Mn2NNiPt (space group P4/mmm) by DFT-r2SCAN => average Mn Bader charge 1.13 e, average Ni Bader charge 0.43 e, average Pt Bader charge -1.21 e, average N Bader charge -1.48 e